DFT results

formula; space group; system; functional; remark; magnetic moment per atom [μB/atom]
rhombohedral PdCo5Fe; R3m, #160; -0.8% uniaxial strain along [11-20]; DFT-r2SCAN; -; 1.73
trigonal Ga2Co2Se5; P-3m1, #164; at 4.5 GPa; HSE06+SOC; -; 0.22
FeCuSb2O6; R3; -; HLE17; doubtful: the run may have ended in a false, metastable or unconverged electronic or spin state; 0.18
HfMnCoRh; F-43m; -; AM05; -; 1.22
rhombohedral caesium hexafluoroosmate(V); R-3m, #166; +1% uniaxial strain along [1-100], other dimensions held; DFT-HSE06; -; 0.38
La2Rh4CoAs3; P-4m2; -; DFT-PBEsol; -; 0.21
MnAg3Se4; I-42m; spins alternating (110) planes; DFT-PBEsol; -; 0.00
tetragonal ZnAu2Ti; P4/mmm, #123; on the lattice of TiAu2Al; LDA (VWN); -; 0.00
NpI3; P63/m; -; DFT-PBEsol; not the ground state; 1.00
tetragonal Cu3NiPt4; P4/mmm, #123; +3% uniaxial strain along [100]; MVS; -; 0.23
rhombohedral Al2Co4Ir; R3m, #160; -; DFT-PBEsol; -; 0.72
trigonal VNaCs2I6; P-3m1, #164; +1.5% shear strain between [1-100] and [0001]; DFT-HSE06; -; 0.20
Fe5Co3; I4/mmm; -; BLYP; -; 2.27
tetragonal Ga3FeMn2; P4/mmm, #123; -; TPSS; doubtful; 0.47
tetragonal GaNi2Ru; P4/mmm, #123; on the lattice of FeNi2Ga; DFT (LDA); doubtful; 0.00
MnRuZnGa; F-43m; spins parallel; DFT-PBEsol; -; 0.80
perovskite neodymium gallium oxide; -; -; DFT-PBEsol; -; 0.60
orthorhombic Ir2Pd3PtFe2; Pmmm, #47; -; mTASK; -; 1.19
tetragonal AlFeMn; I4mm, #107; -; DFT-PBEsol; -; 0.06
rhombohedral Mn2SbBi; R-3m, #166; -; optB88-vdW; -; 1.94
Fe4Co4N; I4/mmm; +3.6% shear strain between [110] and [001]; DFT (LDA); -; 1.71
monoclinic NbCrSr2O6; C2/m, #12; spins alternating (001) planes; DFT-PBEsol; -; 0.00
rhombohedral Ga4NiFe2Y; R-3m, #166; -; DFT (LDA); -; 0.38
orthorhombic Zn2Mn; Pmn21, #31; -; DFT-PBEsol; -; 0.00